CCSD(T)//ωB97X-D3(BJ) gives gaseous SnH3(OH) (name: trihydrido(hydroxo)tin) (remark: not checked against measurements; the ion is at best metastable) an adiabatic electron affinity Eea of -0.10 eV and a vertical detachment energy (VDE) of the anion of 1.25 eV.
ωB97M-V//ωB97X-D3(BJ) predicts that gaseous InMe2(NCMe) (name: (acetonitrile)dimethylindium) (remark: not checked against measurements) has an adiabatic electron affinity EA_ad (anion fragments into a weakly bound complex) of 1.30 eV.